HSE gives In2Ga3P5 (Cm) a shortest center-to-vertex distance in the P coordination polyhedron of 2.359 Å and a maximum distance from P to its first-shell neighbors of 2.545 Å.